An N atom (bonded to N and C, and to Si of the surface) of intact adsorbed benzotriazole on dried a-SiO<sub>2</sub> with strained, exposed Si atoms and 1.4 free OH groups per nm² (0.69 nm⁻² coverage) was studied in r2SCAN ΔSCF on r2SCAN+rVV10 geometries (remark: not checked against measurements; one small patch, and a learned potential made the glass; the surface is metastable, as it has a lower form), where its core-level N 1s binding-energy shift (relative to N bonded to N and C in gaseous benzotriazole) equals 2.38 eV, its initial-state part of the N 1s shift (relative to N bonded to N and C in gaseous benzotriazole) equals 3.32 eV and its final-state (screening) part of the N 1s shift (relative to N bonded to N and C in gaseous benzotriazole) equals -0.94 eV.